With r2SCAN+U, we obtain for U2O2Cl4F (Cmmm, orthorhombic) a formation energy of -2.75 eV/atom.
Calculations on Ra3TiS5 (I4/mcm, tetragonal) with r2SCAN+rVV10 yield a distance to the next valence band of 0.01 eV.